DFT results

Q: What does r²SCAN give for a Ge dangling bond (backed by two Ge and one Si) with N in place of the Ge near the interface of SiO2 on relaxed Si0.25Ge0.75(001) (distance from interface 2 into the Si₀.₂₅Ge₀.₇₅: 0.5 Å) (remark: one site in one model; not checked against measurements)?
A: The passivation reaction energy (negative if exothermic) exchanging atoms with N2 molecules and Ge (Fermi level at mid-gap of Si0.25Ge0.75) is 0.53 eV.

Q: What does HISS give for a Ge dangling bond (backed by three Ge) with N in place of the Ge near the interface of GeO2 on Ge(001) (0.8 Å into the Ge from interface 1) (remark: one site in one model; not checked against measurements)?
A: The passivation reaction energy (negative if exothermic) exchanging atoms with N2 molecules and Ge (Fermi level at mid-gap of Ge) is 0.48 eV.